Task: estimate the GFN1-xTB (tight binding) result for cubic ordered Al0.75In0.25P (P-43m).
Answer: shear modulus (VRH average) 29.81 GPa, Young's modulus (Voigt–Reuss–Hill average) 78.24 GPa, mixing enthalpy with respect to F-43m InP and F-43m AlP -133.0 meV per atom, Hill-averaged Poisson ratio 0.312, Vickers hardness predicted by an empirical model 4.502 GPa and polycrystalline longitudinal sound velocity 6.103 km s⁻¹

Task: estimate the DFT-PBE result for Ga2Te2S (Cc).
Answer: shear modulus (VRH average) 13.51 GPa, Young's modulus (Voigt–Reuss–Hill average) 34.41 GPa, frequency of the highest optical mode at Γ in the computed cell 303.0 cm⁻¹, Hill-averaged Poisson ratio 0.274, polycrystalline longitudinal sound velocity 3.051 km s⁻¹ and transverse elastic wave velocity in the polycrystal 1.702 km s⁻¹

Task: estimate the MACE-MPA-0 (machine-learned potential) result for monoclinic MgCdCuO3 (Cm).
Answer: shear modulus (VRH average) 24.51 GPa, Young's modulus (Voigt–Reuss–Hill average) 68.11 GPa and frequency of the highest optical mode at Γ in the computed cell 515.2 cm⁻¹

Q: What does MACE-MPA-0+D3(BJ) (machine-learned potential) give for trigonal In3Ga9Te2SeS9 (P31m)?
A: The shear modulus (VRH average) is 19.56 GPa, the Young's modulus (Voigt–Reuss–Hill average) is 48.73 GPa, the frequency of the highest optical mode at Γ in the computed cell is 315.3 cm⁻¹ and the mixing enthalpy with respect to P3m1 InGa3SeS3 and P3m1 InGa3TeS3 is -2.007 meV per atom.

Q: What does PET-OMat-S (machine-learned potential) give for monoclinic Fe4Ni (C2/m)?
A: The shear modulus (VRH average) is 69.57 GPa and the Young's modulus (Voigt–Reuss–Hill average) is 181.7 GPa.

Q: What does PET-OMat-S (machine-learned potential) give for orthorhombic ordered SnPbS0.5SeTe0.5 (Pmmm)?
A: The shear modulus (VRH average) is 21.70 GPa, the Young's modulus (Voigt–Reuss–Hill average) is 56.29 GPa, the frequency of the highest optical mode at Γ in the computed cell is 179.1 cm⁻¹, the Hill-averaged Poisson ratio is 0.297, the polycrystalline longitudinal sound velocity is 3.325 km s⁻¹ and the transverse elastic wave velocity in the polycrystal is 1.786 km s⁻¹.

Task: estimate the PET-OMat-S (machine-learned potential) result for tetragonal FeCo2Zn (P4/mmm).
Answer: shear modulus (VRH average) 75.51 GPa, Young's modulus (Voigt–Reuss–Hill average) 196.7 GPa, c11 226.6 GPa, c12 147.1 GPa, c13 137.7 GPa and c33 199.7 GPa

Task: estimate the MACE-MPA-0 (machine-learned potential) result for Ta3AsP2 (Cm).
Answer: shear modulus (VRH average) 125.9 GPa, Young's modulus (Voigt–Reuss–Hill average) 313.8 GPa, frequency of the highest optical mode at Γ in the computed cell 351.9 cm⁻¹, Hill-averaged Poisson ratio 0.246, polycrystalline longitudinal sound velocity 5.665 km s⁻¹ and transverse elastic wave velocity in the polycrystal 3.287 km s⁻¹

Task: estimate the DFT-PBE result for tetragonal In3Sb2P (I-4m2) (remark: doubtful).
Answer: shear modulus (VRH average) 16.58 GPa, Young's modulus (Voigt–Reuss–Hill average) 43.96 GPa, c11 60.84 GPa, c12 34.40 GPa, c13 32.17 GPa and c33 60.01 GPa

Task: estimate the PET-OMat-S (machine-learned potential) result for monoclinic GaBAl2As2Sb2 (Cm).
Answer: shear modulus (VRH average) 38.29 GPa, Young's modulus (Voigt–Reuss–Hill average) 95.34 GPa, frequency of the highest optical mode at Γ in the computed cell 554.6 cm⁻¹ and mixing enthalpy with respect to Cm GaAlAsSb and Cm BAlAsSb -27.19 meV per atom

Q: What does SevenNet-l3i5 (machine-learned potential) give for Hf5SiN8 (R-3m)?
A: The shear modulus (VRH average) is 66.76 GPa, the Young's modulus (Voigt–Reuss–Hill average) is 180.6 GPa, the c11 is 324.3 GPa, the c12 is 161.3 GPa, the c13 is 142.5 GPa and the c33 is 301.8 GPa.

Q: What does PET-MAD-S 1.6 (machine-learned potential) give for TiPdSi2 (P21/m)?
A: The shear modulus (VRH average) is 31.70 GPa and the Young's modulus (Voigt–Reuss–Hill average) is 87.61 GPa.

Task: estimate the PET-MAD-S 1.6 (machine-learned potential) result for tetragonal ordered Hf0.5Zr0.5N (P4/mmm).
Answer: shear modulus (VRH average) 129.2 GPa, Young's modulus (Voigt–Reuss–Hill average) 323.8 GPa, c11 378.4 GPa, c12 198.8 GPa, c13 76.29 GPa and c33 506.6 GPa

Q: What does r²SCAN+D4 give for rock-salt CdS (Fm-3m)?
A: The shear modulus (VRH average) is 37.16 GPa, the Young's modulus (Voigt–Reuss–Hill average) is 97.42 GPa, the c11 is 139.4 GPa, the c12 is 58.98 GPa, the c44 is 35.25 GPa and the Hill-averaged Poisson ratio is 0.311.
Measurements on CdS (P63mc) find a Young's modulus of 45 GPa. Measurements on CdS (hexagonal, P63mc) find a shear modulus of 15 GPa (polycrystal, 293 K) and a Poisson's ratio of 0.38 (polycrystal, 293 K).

Q: What does CHGNet 0.3.0 (machine-learned potential) give for triclinic ordered Ta0.5Nb0.5VO4 (P-1)?
A: The shear modulus (VRH average) is 52.44 GPa, the Young's modulus (Voigt–Reuss–Hill average) is 143.2 GPa, the frequency of the highest optical mode at Γ in the computed cell is 725.3 cm⁻¹, the Hill-averaged Poisson ratio is 0.365, the polycrystalline longitudinal sound velocity is 6.398 km s⁻¹ and the transverse elastic wave velocity in the polycrystal is 2.950 km s⁻¹.

Task: estimate the MACE-MPA-0 (machine-learned potential) result for monoclinic ordered Na5InSe3.5S0.5 (Pm).
Answer: shear modulus (VRH average) 9.40 GPa, Young's modulus (Voigt–Reuss–Hill average) 24.59 GPa, frequency of the highest optical mode at Γ in the computed cell 267.8 cm⁻¹, mixing enthalpy with respect to P21/m Na5InS4 and P21/m Na5InSe4 -0.716 meV per atom, Hill-averaged Poisson ratio 0.308 and polycrystalline longitudinal sound velocity 3.233 km s⁻¹

Q: What does DFT-PBEsol give for orthorhombic Ba2Cl3F (Pmc21)?
A: The shear modulus (VRH average) is 10.74 GPa, the Young's modulus (Voigt–Reuss–Hill average) is 29.32 GPa, the frequency of the highest optical mode at Γ in the computed cell is 226.9 cm⁻¹, the mixing enthalpy with respect to Pnma BaF2 and Pnma BaCl2 is 8.950 meV per atom, the Hill-averaged Poisson ratio is 0.365 and the polycrystalline longitudinal sound velocity is 3.398 km s⁻¹.

Task: estimate the EAM (force field) result for Pt7Au (Fm-3m).
Answer: shear modulus (VRH average) 52.41 GPa, Young's modulus (Voigt–Reuss–Hill average) 147.6 GPa, c11 316.9 GPa, c12 242.0 GPa, c44 65.67 GPa and frequency of the highest optical mode at Γ in the computed cell 159.3 cm⁻¹

Task: estimate the DFT-PBE result for rhombohedral ordered In0.25Ga0.25Al0.5P (R3m).
Answer: shear modulus (VRH average) 42.74 GPa, Young's modulus (Voigt–Reuss–Hill average) 107.6 GPa, c11 138.7 GPa, c12 45.64 GPa, c13 37.39 GPa and c33 150.9 GPa

Q: What does Stillinger-Weber (force field) give for rhombohedral ordered Hg0.2Zn0.8Se0.1S0.5Te0.4 (R3m)?
A: The shear modulus (VRH average) is 28.79 GPa, the Young's modulus (Voigt–Reuss–Hill average) is 78.02 GPa, the c11 is 150.4 GPa, the c12 is 78.55 GPa, the c13 is 62.86 GPa and the c33 is 112.3 GPa.

Q: What does Stillinger-Weber (force field) give for Cd3HgZnTe5 (R3m)?
A: The shear modulus (VRH average) is 18.78 GPa, the Young's modulus (Voigt–Reuss–Hill average) is 49.47 GPa, the c11 is 74.85 GPa, the c12 is 33.32 GPa, the c13 is 29.54 GPa and the c33 is 71.75 GPa.

Q: What does MACE-MPA-0 (machine-learned potential) give for In6Al2SbAs7 (Amm2)?
A: The shear modulus (VRH average) is 22.49 GPa, the Young's modulus (Voigt–Reuss–Hill average) is 59.25 GPa, the frequency of the highest optical mode at Γ in the computed cell is 325.8 cm⁻¹, the mixing enthalpy with respect to Pmm2 In3AlSb4 and Pmm2 In3AlAs4 is 7.290 meV per atom, the Hill-averaged Poisson ratio is 0.317 and the Vickers hardness predicted by an empirical model is 3.395 GPa.

Task: estimate the PET-OMAD-S (machine-learned potential) result for monoclinic ordered In0.5Ga0.25Al0.25Sb0.75As0.25 (Cm).
Answer: shear modulus (VRH average) 23.97 GPa, Young's modulus (Voigt–Reuss–Hill average) 61.79 GPa, frequency of the highest optical mode at Γ in the computed cell 308.7 cm⁻¹ and mixing enthalpy with respect to Cm In2GaAlSb4 and Cm In2GaAlAs4 2.992 meV per atom

Q: What does Stillinger-Weber (force field) give for orthorhombic ordered Zn0.75Cd0.25Te0.5Se0.5 (Cmm2)?
A: The shear modulus (VRH average) is 28.59 GPa, the Young's modulus (Voigt–Reuss–Hill average) is 74.64 GPa, the frequency of the highest optical mode at Γ in the computed cell is 306.7 cm⁻¹, the mixing enthalpy with respect to P-43m Zn3CdTe4 and P-43m Zn3CdSe4 is 17.78 meV per atom, the Hill-averaged Poisson ratio is 0.305 and the polycrystalline longitudinal sound velocity is 4.274 km s⁻¹.